formula; case; theory; remark; result
rock-salt MgO with 1 Sr for Mg in 16 formula units; stress-free, space group Im-3m, pseudocubic axes a ≤ b ≤ c; PBEsol; not checked against measurements; "lattice constant a 4.290 Å; lattice constant b 4.290 Å; lattice constant c 4.290 Å; volume per formula unit 19.73 Å³"
regular In–O bond near the a-SiO2/a-InGaZnO4 interface (model 2); 0.4 Å into the amorphous SiO2 from interface 1, total charge 0, reaction: among the atoms of In-O + HCl, a step that breaks In-O, In-O and In-O and forms In-O, In-O, In-Cl and Zn-O; HISS; "one path at one site in one model; an end point may not be fully relaxed; may include a change elsewhere in the stack; not checked against measurements"; energy of the initial state relative to the neutral site alone and HCl in the gas 0.90 eV
the gas-phase reaction Hf(iBu)Cl3 → HfHCl3 + Me2C=CH2; -; r2SCAN-D4//PBE0-D3(BJ); not checked against measurements; reaction enthalpy at 298 K 124.4 kJ/mol
reaction CH2CCH2* → CH2C* + CH2* on Ni-terminated δ-Ni2Si(100) (axes b < a < c); -; optB88-vdW//rev-vdW-DF2; not checked against measurements; reaction energy (each species adsorbed separately) 0.42 eV
gas-phase dissociation ZrCl3(NHMe)⁺ → ZrCl3 + NHMe⁺ (rearranged); -; ωB97M-V//ωB97X-D3(BJ); not checked against measurements; dissociation energy at 0 K 0.93 eV
bare Cu(111); "reaction Ru(EtCp)2 → Ru(EtCp)* + EtCp* (Ru(EtCp)2 = bis(ethylcyclopentadienyl)ruthenium) at a full inhibitor layer of benzenethiol (bound by PhSH → C6H5S* + ½ H2; 5.4 per nm²), less one molecule per cell,, 1.48 nm² cell"; r2SCAN+rVV10; "not checked against measurements; a surface atom is drawn up, over an unknown barrier; from a constrained structure, not a true saddle"; "transition-state energy (relative to the separated reactants) 3.45 eV; activation barrier (from the adsorbed state) 4.06 eV; shift of the transition-state energy by the inhibitor (inhibited less uninhibited surface, each at its best site) 3.58 eV"
a-GaZnO (Ga:Zn = 5:1); "O atom (bonded to 3 Ga; 3.94 Å from the defect) at interstitial H (charge +1; as a hydroxyl; nearest metals Zn at 2.4 Å, Ga at 2.6 Å, Ga at 2.6 Å, Zn at 2.8 Å and Zn at 2.8 Å)"; HSE06 on r2SCAN geometries; "such values missed their lab check; a learned potential made the glass"; quadrupole coupling C_Q of ¹⁷O 6.39 MHz
product complex of the gas-phase reaction Si(CH3)3(OCH3) + Si(OH)(NH2)3 → Si(CH3)3(OSi(NH2)3) + CH3OH; "singlet; second reactant: a molecular model of a silanol on nitride; surface modeled: silicon nitride"; ωB97X-D3(BJ); -; "entropy at 298 K and 1 bar relative to the separated reactants -173.4 J/(mol K); total Hirshfeld charge on the first reactant's atoms -0.01 e"